Calculated properties

GGA-PBEsol gives the (11-20) facet of ordered Mg0.5Cd0.5Se in R3m (t_film = 6.4 Å) a surface energy σ of 0.45 J/m2.
GGA-PBE gives a neutral vacant Sn site (site 3 of 4) in ordered Sn0.25Ge0.125Si0.625 in Cm (supercell size: 48 atoms, reference: pure elements) (remark: doubtful: it includes the strain energy of another functional's geometry) a formation energy E_f of 1.84 eV.
GGA-PBE predicts that I replacing Se in ordered SnS1.5Se0.5 in Imm2 (1 of 4 replaced) has an a-axis lattice constant of 7.531 Å, a unit cell dimension b of 7.707 Å, a unit-cell parameter c of 10.73 Å, an average distance from the impurity site to the 3 nearest atoms of 3.082 Å and a volume change per atom of 2.327 %.
GGA-PBE predicts that BaPbZr2O6 in Pmm2 has a formation energy from the elements of -2.88 eV per atom.
GGA-PBEsol gives CdHgSSe in Pmm2 an a-axis lattice constant of 4.227 Å, a unit cell dimension b of 4.234 Å and a unit-cell parameter c of 5.969 Å.
GGA-PBE gives a sheet of AlSe an IP of 5.84 eV.
GGA-PBEsol gives a neutral Si vacancy in β-Si3N4 in P63/m (28-atom cell) a total spin magnetic moment of the cell of 3.924 μ_B and a largest on-site spin moment of 0.977 μ_B.
GGA-PBE predicts that rock-salt NbC in Fm-3m has an a-axis lattice constant of 4.486 Å, a D_calc of 7.722 g/cm^3, a mean distance to the closest neighbouring atom of 2.243 Å and a mean separation ⟨d⟩ between niobium and its 6 closest neighbors of 2.243 Å. In experiments on it, a = 4.477 Å (rock salt) and the density is 7.85 g/cm³ (face-centred cubic, theoretical density).
PBE+D3(BJ) gives Hf2SnS3Se3 in Cm (remark: doubtful: the gap is so narrow that the bands may be inverted) an effective mass of electrons of 0.51 mₑ.
PBEsol+D3(BJ) predicts that Al3P2As in Cm (remark: doubtful: it includes the strain energy of another functional's geometry) has a formation energy from the elements of -0.44 eV per atom.
SevenNet-0 (machine-learned potential) predicts that FeCoNi in I4mm (remark: doubtful: it relaxed to a cell whose proportions differ from the given one's by over 8%) has a C44 of 65.66 GPa and an isotropic Poisson ratio (VRH) of 0.197. Measurements on FeCoNi (Fm-3m) find a Poisson's ratio of 0.35 (polycrystal).
GGA-PBEsol gives neutral Fe on the Bi site in R-phase bismuth ferrite (30 atoms/cell) a total spin magnetic moment of the cell of 4.997 μ_B and a largest on-site spin moment of 3.868 μ_B.
GGA-PBEsol gives a neutral S vacancy in Zr2N2S in P63/mmc (30-atom cell) an average nearest-neighbor outward relaxation at the defect site of -0.010 Å and a largest displacement of a host atom of 0.058 Å.
GGA-PBE predicts that P replacing N in titanium nitride (1 of 16 replaced) has an average DOS within approximately ±0.4 eV of the Fermi level of 0.429 states/eV per atom.
PET-MAD-S 1.6 (machine-learned potential) predicts that the (11-20) surface of SrAlGe in P-6m2 (10.8 Å film) has a surface energy σ of 0.88 J/m2.
GGA-PBE gives lanthanum aluminate in I4/mcm an a-axis lattice constant of 5.387 Å and a unit-cell parameter c of 7.672 Å.
GGA-PBEsol gives the (1 0 0) facet of rutile-type chromium dioxide (t_film = 6.6 Å) a mean distance to the closest neighbouring atom of 1.818 Å, a distance between the top and bottom atomic planes of the slab of 6.138 Å and a shortest interatomic contact of 1.778 Å.
HSE06@PBE gives N replacing O (site 2 of 4) in K5NaSb2O8 in P2 (12.5% N doping) (remark: doubtful) a computed max. energy gap near EF of 2.661 eV.
GGA-PBEsol gives the (1 1 0) facet of FeCoNi2 in Pmmm (t_film = 8.0 Å) an average DOS within approximately ±0.2 eV of the Fermi level of 0.866 states/eV per atom, a spin polarisation of the electronic states near the Fermi level of -66.51 % and a largest on-site spin moment of 2.792 μ_B.
LAK gives the (11-20) facet of ordered InAs0.8Sb0.2 in R3m (t_film = 8.7 Å) (remark: doubtful: it includes the strain energy of another functional's geometry) a surface energy σ of 0.49 J/m2.
DFT-LDA predicts that Si2GeN4 in P1 has a formation energy from the elements of -1.07 eV per atom.
r²SCAN gives Cd replacing Na in sodium yttrium sulfide in R-3m (25% Cd doping) (remark: doubtful: the moment doesn't fit the electron count, so bands are partly filled on this k-mesh) a total spin magnetic moment of the cell of 0.558 μ_B and a largest on-site spin moment of 0.161 μ_B.
PET-OMat-S+D3(BJ) (machine-learned potential) predicts that BiSb3Se2Te4 in R3m has a formation energy from the elements of -0.19 eV per atom.
r²SCAN gives a neutral vacant Al site (next to 1 As and 3 Bi) in Al2AsBi in P3m1 (supercell size: 36 atoms, reference: pure elements) (remark: doubtful: it includes the strain energy of another functional's geometry) a formation energy E_f of 1.47 eV.